First-principles data

r2SCAN predicts that FeCo2Zn (P4/mmm, tetragonal) has a spectral width of the hyperbolic regime of 0.00 eV and an average interband ε₂ between 800 and 2500 nm of 35.
r2SCAN gives UAl2Si (P4/mmm, tetragonal) a spectral width of the hyperbolic regime of 0.00 eV and an average interband ε₂ between 800 and 2500 nm of 36.
r2SCAN predicts that SrIn6Sn2 (P4/mmm, tetragonal) has a spectral width of the hyperbolic regime of 0.00 eV and an average interband ε₂ between 800 and 2500 nm of 78.
r2SCAN gives Ni3Zn2Al (P-3m1, trigonal) a spectral width of the hyperbolic regime of 0.00 eV and an average interband ε₂ between 800 and 2500 nm of 12.